First-principles data

Within ωB97M-V//r²SCAN+rVV10, the reaction O-H* + Hf(MeCp)2Me2 → O-Hf(MeCp)2Me* + CH4 (Hf(MeCp)2Me2 = dimethylbis(methylcyclopentadienyl)hafnium) on methylated a-SiO$_{2}$ (SiOCH model) with 2.8 Si-CH$_{3}$ and 1.4 OH per nm² (1.45 nm² cell) (remark: r2SCAN+rVV10 missed its lab check on barriers; one patch of a glass that a learned potential made; the slab may have a lower form) is found to have an activation barrier (from the adsorbed state) of 0.49 eV and a transition-state energy (relative to the separated reactants) of -0.40 eV.

The reaction Hf(OtBu)4 → Hf(OtBu)3* + OtBu* (Hf(OtBu)4 = tetrakis(tert-butoxo)hafnium) on clean ruthenium (0001) surface (1.57 nm² cell) was studied in rev-vdW-DF2//r²SCAN+rVV10 (remark: r2SCAN+rVV10 missed its lab check on barriers; a lower path may exist; crowded by its periodic images; the saddle may be that of another motion), where its activation barrier (from the adsorbed state) equals 0.44 eV and its transition-state energy (relative to the separated reactants) equals -1.66 eV.

The reaction SiH3CH3(g) → SiH2CH3* + H* (dissociative adsorption) at neighbouring atoms of two dimers in one row (bare Si and bare Si) on H/Si(001)-(2×1), H-covered everywhere but the reaction site (2.36 nm² cell) was studied in RPBE//r²SCAN+rVV10 (remark: r2SCAN+rVV10 missed its lab check on barriers), where its activation barrier (from the adsorbed state) equals 0.04 eV, its transition-state energy (relative to the separated reactants) equals 0.12 eV, its reverse barrier equals 2.09 eV and its overall barrier (largest rise from any state to a later one) equals 0.12 eV.

The reaction SiH2Cl* → SiHCl* + H* (decomposition of an adsorbed fragment; the group's H moves to a surface Si atom that is three or more bonds from its site, and its Si atom bonds to a surface Si atom that is two bonds from its site) at the two atoms of one dimer (Si-SiH2Cl and Si-Cl) on otherwise bare Si(001)-(2×1) with one C atom immediately beneath the site (2.36 nm² cell) was studied in RPBE//r²SCAN+rVV10 (remark: r2SCAN+rVV10 missed its lab check on barriers), where its activation barrier equals 0.99 eV.

The reaction O-H* + (O)2Hf(NEtMe)2* → (O)3Hf(NEtMe)* + HNEtMe (later ligand exchange; following O-H* + Hf(NEtMe)4 → O-Hf(NEtMe)3* + HNEtMe and then O-H* + O-Hf(NEtMe)3* → (O)2Hf(NEtMe)2* + HNEtMe; the grafted Hf is bonded to three O of the surface) on hydroxylated monoclinic HfO$_{2}$($\bar{1}$11) surface with terminal and bridging OH densities of 2.3 and 2.3 nm⁻², respectively (1.31 nm² cell) was studied in ωB97M-V//r²SCAN+rVV10 (remark: r2SCAN+rVV10 missed its lab check on barriers; a lower path may exist), where its activation barrier equals 1.32 eV, its reverse barrier (from the adsorbed products) equals 0.57 eV and its overall barrier (largest rise from any state to a later one, desorption included) equals 2.65 eV.

The reaction Si-O + NH3 → Si-NH2 + H-O of one molecule with one Si-O bond in silicon oxycarbide (amorphous, 9 at% C, 0 at% H, model formula Si$_{42}$C$_{10}$O$_{64}$) (mean over 3 typical bonds) was studied in r²SCAN+rVV10 (remark: barely checked against measurements; the glass is a bond-switching model; probably about 0.2 eV too low, to judge by coupled cluster on molecules; at some sites the attacked bond doesn't fully break; at some sites it includes the molecule's move from another atom, where it may react more easily), where its activation barrier (from the molecule's lowest state beside the bond) equals 2.03 eV.

Within r²SCAN on r²SCAN+rVV10 geometries, the reaction In-O + H2O → In-OH + H-O of one molecule with one In-O bond in a-InGaZnO$_{4}$ (at one 2.19 Å bond picked as typical, with the attacked In bonded to 6 O, and the leaving O to 4 In at angles of 108°, 112° and 139° to the bond) (remark: barely checked against measurements; a learned potential made the glass; other bonds change too; probably about 0.2 eV too low, to judge by coupled cluster on molecules; the search is unsure in glasses with a metal; includes the molecule's move from another atom, where it may react more easily; the attacked bond doesn't fully break) is found to have an activation barrier (from the molecule's lowest state beside the bond) of 0.96 eV.

The etch step (*Ge)(*GeH)2GeH + MeOH(g) → (*Ge)(*GeH)2Ge(OCH3) + H2(g) (MeOH replacing H) on Ge(110), with one H on each top Ge atom (1.36 nm² cell) was studied in r²SCAN+rVV10 (remark: this method missed its lab check on barriers), where its activation barrier (from the adsorbed state) equals 1.71 eV, its transition-state energy (relative to the separated reactants) equals 1.48 eV, its reverse barrier (from the adsorbed products) equals 1.67 eV and its overall barrier (largest rise from any state to a later one, desorption included) equals 1.71 eV.

The reaction O-H* + MoOCl4 → O-MoOCl3* + HCl on amorphous WO3 with 4.1 OH per nm² (a model of tungsten's native oxide) (1.46 nm² cell) was studied in optB88-vdW//r²SCAN+rVV10 (remark: r2SCAN+rVV10 missed its lab check on barriers; a lower path may exist; one patch of a glass that a learned potential made; the saddle may be that of another motion), where its activation barrier (from the adsorbed state) equals 0.79 eV and its transition-state energy (relative to the separated reactants) equals -0.23 eV.

The reaction Hf(NMe2)4 → Hf(NMe2)3* + NMe2* (dissociative adsorption) on (2×1) oxygen-covered W(110) surface at half-monolayer coverage in threefold sites (1.13 nm² cell) was studied in rev-vdW-DF2//r²SCAN+rVV10 (remark: r2SCAN+rVV10 missed its lab check on barriers; a higher saddle may lie on the way; a lower path may exist; crowded by its periodic images; the saddle covers only a later part of the step), where its activation barrier (from the start of the path) equals 0.03 eV, its transition-state energy (relative to the separated reactants) equals -2.43 eV, its reverse barrier equals 0.24 eV and its overall barrier (largest rise from any state to a later one) equals 0.03 eV.

The reaction GaCl3(g) → GaCl2* + Cl* (dissociative adsorption; GaCl2 goes to the Ga atom and Cl to the As atom) at a threefold atom at the trench's edge and the dimer atom that it bears (bare Ga and bare As) on clean GaAs(001) with the β2(2×4) reconstruction (2.55 nm² cell) was studied in ωB97M-V//r²SCAN+rVV10 (remark: r2SCAN+rVV10 missed its lab check on barriers; one fragment hasn't reached its own site), where its activation barrier (from the adsorbed state) equals 1.99 eV and its transition-state energy (relative to the separated reactants) equals 0.31 eV.

Within optB88-vdW//r²SCAN+rVV10, the reaction N-H* + Ru(chd)(CO)3 → N-Ru(CO)3(chd·H)* (Ru(chd)(CO)3 = tricarbonyl(1,3-cyclohexadiene)ruthenium) on amorphous Si3N4 with 4.3 NH2 and 4.3 NH per nm² (1.16 nm² cell) (remark: r2SCAN+rVV10 missed its lab check on barriers; a lower path may exist; its edge-sharing tetrahedra may be unusually reactive; one patch of a glass that a learned potential made; the slab has a lower form) is found to have an activation barrier (from the adsorbed state) of 2.29 eV and a transition-state energy (relative to the separated reactants) of 1.37 eV.